We ran r²SCAN with HSE06 band edges on an Al substitutional on Be in Cd$_{3}$BeS$_{4}$ [P$\bar{4}$3m] (at the allowed chemical potentials that minimize its formation energy) and found that its formation energy at the VBM for charge state +1 is -2.30 eV, its formation energy at the VBM for charge state 0 is 0.42 eV and its formation energy at the VBM for charge state -1 is 3.97 eV. We ran DD-RSH-CAM on a native H interstitial in haidingerite (CaHAsO$_{4}$·H$_{2}$O) and found that its (+/-) transition level above the valence band is 6.40 eV and its (+/-) transition level below the conduction band is 2.61 eV. We ran DFT-r2SCAN on the (010) surface of Ti5B6 [Cmmm] (ending in Ti over B and B) and found that its averaged surface energy E$_{surf}$ is 2.18 J/m^2 and its directionally averaged mean tensile surface stress f is 3.2 N/m. We ran r²SCAN+rVV10 with HSE06 band edges on the H interstitial in SrBi$_{2}$O$_{4}$ [C2/m] (at the allowed chemical potentials that minimize its formation energy) and found that its formation energy (E$_{F}$ = E$_{g}$/2) is -0.10 eV. We ran r²SCAN with HSE06 band edges on a native Hf interstitial in Hf$_{2}$(CN$_{2}$)N$_{2}$ [P$\bar{3}$m1] and found that its emission FWHM at 300 K for electron capture in charge state +1 is 0.60 eV. When the eta-AuSn$_{4}$(110) surface [Ccce] (terminated by Sn over Sn) is calculated with DFT-r2SCAN, the E$_{vac}$ − E$_{F}$ is 4.3 eV. When the Sc$_{3}$IrO(100) surface [Cmcm] (terminated by Sc$_{3}$IrO over Sc$_{3}$IrO) is calculated with DFT-r2SCAN, the outward displacement of the outermost O atoms relative to the slab centre is -0.27 angstrom, the outward displacement of the outermost Sc atoms relative to the slab centre is -0.01 angstrom and the outward displacement of the outermost Ir atoms relative to the slab centre is -0.39 angstrom. We ran r²SCAN+rVV10 on the (110) surface of CdPo [F-43m] (ending in CdPo over CdPo) and found that its outward displacement of the outermost Cd atoms relative to the slab centre is -0.65 angstrom and its outward displacement of the outermost Po atoms relative to the slab centre is 0.26 angstrom. We ran DFT-HSE06 on a Cr substitutional on Al in Al$_{7}$BN$_{8}$ [Cm] (Wyckoff position 4b at (0.34, 0.24, 0.17)) and found that its (0/-) acceptor level above the valence band is 3.38 eV, its (0/-) acceptor level below the conduction band is 1.68 eV, its (-/2-) double acceptor level above the valence band is 4.50 eV and its (-/2-) double acceptor level below the conduction band is 0.55 eV. When the (130) surface of CaAlO(BO$_{3}$) [Ccc2] (terminated by O over Ca (out of CaB), B (out of CaB), O and 3 O) is calculated with DFT-r2SCAN, the energy of filled surface states above the top of the valence band is 1.30 eV, the onset of empty surface states below the bulk CB edge is 0.23 eV and the mean of the two principal surface stresses (tension positive) is -0.2 N/m. We ran DFT-r2SCAN on the (001) surface of Ba2YAlO5 [P21/c] (ending in O over O and Ba) and found that its energy of filled surface states above the top of the valence band is 0.24 eV, its onset of empty surface states below the bulk CB edge is 0.21 eV and its mean of the two principal surface stresses (tension positive) is 0.9 N/m. We ran DFT-r2SCAN on the Sc$_{2}$RuInC(110) surface [P4/mmm] (terminated by 2 Sc over RuInC) and found that its E$_{vac}$ − E$_{F}$ is 3.3 eV. We ran DFT-r2SCAN on a Se substitutional on As complexed with a Si substitutional on Ga in gallium arsenide and found that its metastable (2+/+) double donor level above the valence band is 0.87 eV and its metastable (+/0) donor level above the valence band is 0.87 eV. When Be on Si's site next to Ti on Si's site in 4H-SiC [P63mc] is calculated with DFT-r2SCAN, the (0/-) acceptor level above the valence band is 0.21 eV and the (-/2-) double acceptor level above the valence band is 0.75 eV. When a neutral Al monovacancy in Mn$_{4}$GaAl [P$\bar{1}$] (Al-rich conditions) is calculated with DFT-r2SCAN, the energy of formation is 1.8 eV. We ran DFT-r2SCAN on the (001) surface of cotunnite-type SrH2 [Pnma] (ending in H over Sr) and found that its surface energy per unit area is 0.6 J/m^2. We ran r²SCAN with HSE06 band edges on P on C's site in MgB12C2 [Imma] and found that its (+/0) donor level above the valence band is 2.89 eV and its (+/0) donor level below the conduction band is 0.05 eV. When a N substitutional on O in hafnium pyrovanadate [Pa$\bar{3}$] (Wyckoff position 4b at (0.5, 0.5, 0.5)) is calculated with r²SCAN with HSE06 band edges, the (+/0) donor level above the valence band is 1.42 eV, the (+/0) donor level below the conduction band is 2.72 eV, the (0/-) acceptor level above the valence band is 1.86 eV and the (0/-) acceptor level below the conduction band is 2.28 eV. When the RbNaTiO$_{3}$(101) surface [C2/c] (terminated by O over RbNaTiO) is calculated with DFT-r2SCAN, the energy of filled surface states above the top of the valence band is 0.43 eV and the mean of the two principal surface stresses (tension positive) is 0.9 N/m. When Tm on Pb's site in α-PbO2 [Pbcn] (in equilibrium with the phases into which the crystal would decompose) is calculated with r²SCAN with HSE06 band edges (remark: further charges may be stable), the formation energy at the VBM for charge state +1 is 0.08 eV. When a Ni substitutional on Mg in Ag$_{2}$MgSiSe$_{3}$S [Cm] (at the allowed chemical potentials that minimize its formation energy) is calculated with r²SCAN with HSE06 band edges, the formation energy at the VBM for charge state +2 is 0.87 eV, the formation energy at the VBM for charge state +1 is 0.56 eV, the formation energy at the VBM for charge state 0 is 0.40 eV, the formation energy at the VBM for charge state -1 is 1.64 eV and the formation energy at the VBM for charge state -2 is 4.39 eV. We ran DFT-r2SCAN on the Ba$_{3}$SrO$_{4}$(010) surface [Cmmm] (terminated by BaSrO$_{2}$ over Ba$_{2}$O$_{2}$, from the bulk band edges) and found that its IP is 3.5 eV. We ran DFT-r2SCAN on the La$_{2}$CoGa$_{6}$(111) surface [Fm$\bar{3}$m] (terminated by 3 Ga over La) and found that its mean of the two principal surface stresses (tension positive) is 0.5 N/m. We ran r²SCAN+U on the Fe$_{11}$O$_{12}$(010) surface [P$\bar{1}$] (terminated by O over Fe$_{4}$O$_{3}$) and found that its surface energy per unit area is 0.8 J/m^2. We ran r²SCAN+rVV10 on the TlCrTe$_{2}$(10$\bar{1}$1) surface [P$\bar{3}$m1] (terminated by a half-occupied layer of Te over a half-occupied layer of Cr, a half-occupied layer of Te and Tl) and found that its surface energy per unit area is 0.6 J/m^2. When the CaMn(BO$_{3}$)$_{2}$(10$\bar{1}$4) surface [R$\bar{3}$] (terminated by O over O and B, from the bulk band edges) is calculated with DFT-HSE06, the IP is 8.3 eV. When the Rh$_{5}$Al$_{6}$(011) surface [Immm] (terminated by Al over Rh and Al) is calculated with DFT-r2SCAN, the mean of the two principal surface stresses (tension positive) is 0.9 N/m. When an As substitutional on S in platinum(II) sulfide [P4$_{2}$/m] (at the allowed chemical potentials that minimize its formation energy) is calculated with r²SCAN with HSE06 band edges (remark: further charges may be stable), the formation energy (E$_{F}$ = E$_{g}$/2) is 1.02 eV. When a random alloy of MgAl0.5Rh1.5O4 [Fd-3m] is calculated with DFT-r2SCAN, the ΔH$_{f}$ is -1.9 eV/atom. When Bi vacancy in Bi6HfO8(PO4)2 [C2] (site 4c at 0.18 0.56 0.02, in the growth that favours it most) is calculated with r²SCAN with HSE06 band edges, the formation energy (E$_{F}$ = E$_{g}$/2) is 1.64 eV. We ran DFT-r2SCAN on In on a lattice site complexed with the Li interstitial in germanium and found that its binding energy of the complex for (In$_\text{Ge}$-Li$_\text{i}$)$^{0}$ formed from In$_\text{Ge}^{-}$ + Li$_\text{i}^{+}$ (energy released on pairing) is 0.36 eV. We ran r²SCAN+U+rVV10 on the RbCrI$_{3}$(001) surface [C2/c] (terminated by Rb over 2 I, from the bulk band edges) and found that its IP is 4.8 eV.